DFT results

crystal; space group; method; colour parameter L*; color coordinate a*; CIELAB b* (+ yellow, − blue); CIELAB chroma
HfN6Y3Zr2; C2/m, #12; r²SCAN; 80; 12; 82; 83
Ba2P2Sc; Ibam, #72; r2SCAN+rVV10; 55; -1; -9; 9
MoNb3W; C2/m, #12; r²SCAN; 81; 1; 1; 1
Au2NiSc; I-4m2, #119; r²SCAN; 79; -1; 4; 4
BiInPt6; P4/mmm, #123; r²SCAN; 82; 1; -2; 2
PPtZr; P-6m2, #187; r²SCAN; 74; 1; 1; 2
Bi2Mg2Pd; Ibam, #72; r²SCAN; 65; 11; -14; 18
CuGaPd6; P4/mmm, #123; r²SCAN; 85; 0.00; 7; 7
BCo4Y; P6/mmm, #191; r²SCAN; 81; 1; 4; 5
Ca2LaY; P4mm; r²SCAN; 83; -1; 0.00; 1
CRu2SiTh; Cmcm, #63; r²SCAN; 76; 0.00; -1; 1
BaCaCu2As2; P-3m1; r²SCAN; 72; 1; 0.00; 1
AuCu4Zn5; P4/mmm, #123; r²SCAN; 85; 19; 19; 27
Ni5PtZn6; Cmmm, #65; r²SCAN; 80; -1; 11; 11
Cu2YZn4; I4/mmm, #139; r²SCAN; 78; 4; 1; 4
Ti6Ga2C; Fm-3m; r²SCAN; 76; 4; -5; 7
Au2BPd3; Immm, #71; r²SCAN; 77; 2; 5; 6
Ca2Si5Sr2Zn3; P-6m2, #187; r²SCAN; 74; 0.00; 5; 5
Al12MgZn3; P4/mmm, #123; r²SCAN; 95; -1; -1; 2
MgNiRuGe; F-43m; r²SCAN; 75; 4; 3; 5
AuGeSb2; I-42d, #122; r2SCAN+rVV10; 70; 6; -2; 6
AlAu2CaSi; I-4m2, #119; r²SCAN; 83; -6; 10; 12
Mo5V6W; Immm, #71; r²SCAN; 81; -2; 2; 3
Sc2PdAl; P4/mmm; r²SCAN; 77; 1; 3; 3